clean Ru(0001) surface, reaction Hf(OtBu)4 → C16H35HfO4* + H* (by C-H scission; Hf(OtBu)4 = tetrakis(tert-butoxo)hafnium) at a full inhibitor layer of ethanol (bound by EtOH → C2H5O* + ½ H2; 5.7 per nm²), less one molecule per cell,, 1.57 nm² surface unit cell by optB88-vdW//r2SCAN+rVV10 (remark: not checked against measurements; an unconfirmed saddle; the inhibitors move aside, over an unknown barrier) => transition-state energy relative to the separated reactants 0.16 eV, energy barrier with respect to the adsorbed state 1.33 eV, ΔETS = ETS(with inhibitor) − ETS(without inhibitor), best site on each surface 1.88 eV
a-SiO2 with a surface OH coverage of 4.1 per nm², reaction O-H* + HfCpCl3 → O-Hf(C5H5)Cl2* + HCl (HfCpCl3 = trichloro(cyclopentadienyl)hafnium) at a full inhibitor layer of acetic acid (bound by AcOH + OH* → C2H3O2* + H2O; 3.4 per nm²), 1.45 nm² surface unit cell by r2SCAN+rVV10 (remark: not checked against measurements; an unconfirmed saddle; one patch of a glass that a learned potential made; the slab has a lower form) => transition-state energy relative to the separated reactants 0.63 eV, energy barrier with respect to the adsorbed state 1.55 eV, ΔETS = ETS(with inhibitor) − ETS(without inhibitor), best site on each surface 1.04 eV
amorphous Si3N4 with 4.3 NH2 and 4.3 NH per nm², reaction [C5H9O2]* + Hf(NMe2)4 → NMe2* + [C5H9O2]Hf(NMe2)3 (Hf(NMe2)4 = tetrakis(dimethylamido)hafnium) at a full inhibitor layer of pivalic acid (bound by tBuCOOH + NH2* → C5H9O2* + NH3; 3.4 per nm²), 1.16 nm² cell by rev-vdW-DF2//r2SCAN+rVV10 (remark: not checked against measurements; from a constrained structure, not a true saddle; its edge-sharing tetrahedra may be unusually reactive; one patch of a glass that a learned potential made; other bonds change too; the slab has a lower form) => transition-state energy relative to the separated reactants 5.27 eV, energy barrier with respect to the adsorbed state 5.85 eV
clean W(110) surface, reaction Mo(cht)(CO)3 → C10H7MoO3* + H* (by C-H scission; Mo(cht)(CO)3 = tricarbonyl(cycloheptatriene)molybdenum) at a full inhibitor layer of (dimethylamino)trimethylsilane (bound by SiMe3(NMe2) → SiC5H14N* + ½ H2; 2.0 per nm²), 1.48 nm² surface unit cell by r2SCAN+rVV10 (remark: not checked against measurements; the inhibitors move aside, over an unknown barrier) => transition-state energy relative to the separated reactants 0.79 eV, energy barrier with respect to the adsorbed state 1.43 eV, ΔETS = ETS(with inhibitor) − ETS(without inhibitor), best site on each surface 6.90 eV, reaction energy to the adsorbed products, relative to the separated reactants -0.23 eV
a-Al2O3 with a surface OH coverage of 7.2 per nm², reaction [C4H10O3Si]H* + MoO2Cl2 → [C4H10O3Si]MoO2Cl* + HCl at a full inhibitor layer of butyltrihydroxysilane (bound by Si(nBu)(OH)3 + OH* → SiC4H11O3* + H2O; 3.6 per nm²), less one molecule per cell,, 1.11 nm² surface unit cell by r2SCAN+rVV10 (remark: not checked against measurements; an unconfirmed saddle; one patch of a glass that a learned potential made; the reference layer relaxed to a lower form; the slab has a lower form) => transition-state energy relative to the separated reactants -0.01 eV, energy barrier with respect to the adsorbed state 0.94 eV